DFT results

Q: What does r2SCAN give for an interstitial O2 molecule in amorphous In-Zn oxide (In:Zn = 1:1) (at a site beside a void where it rests at charge 0 as a triplet O2 molecule, with O bonded to In at 2.58 Å, and O bonded to Zn at 2.19 Å) (remark: a learned potential made the glass; not checked against measurements, and a related check on crystals missed; one site in one model; includes a lasting rearrangement of the glass; in a larger cell the conduction band may take its electrons)?
A: The double acceptor level (1-/2-) below E_c is -0.16 eV.